Simulation summary

Crystal & Space group & System & Theory & Result \\
\hline
Na2MgSnSe4 & I-4 & (100) surface plane, d_slab = 6.9 Å & mTASK & ionization potential 6.09 eV \\
Zr4GaGe7 & C2 & lead on the gallium site, sublattice concentration 1/4 & HSE06 & density of states N(E) averaged over approximately EF ± 0.4 eV 0.188 states/eV per atom \\